Task: estimate the rev-vdW-DF2 result for CH$_{3}$O* on Rh(111) at an EtCp precoverage of 1.9 nm⁻² (slab cell with a surface area of 1.57 nm²).
Answer: shortest bond from adsorbate O to surface Rh 2.14 Å, C-H bond length within the adsorbate 1.11 Å and C-O bond length within the adsorbate 1.42 Å